Calculated properties

SbAsOSeS [#14], V_O center by the study of a defect in HSE06 (with r2SCAN+rVV10's lattice and size correction) => depth of the defect donor level from the conduction band edge (HSE06 hybrid functional) 2.11 eV, defect acceptor ionization energy EA − EV calculated with HSE06 2.17 eV, HSE06 energy separation between the deepest anion vacancy level and the nearer band edge 0.67 eV
SrLaGaZrO6 [#4], Hf_Ga center by the study of a defect in HSE06 (with r2SCAN's lattice and size correction) => depth of the defect donor level from the conduction band edge (HSE06 hybrid functional) 0.55 eV, defect acceptor ionization energy EA − EV calculated with HSE06 6.07 eV, HSE06 trap depth of the deepest defect level, relative to the nearest band edge 0.55 eV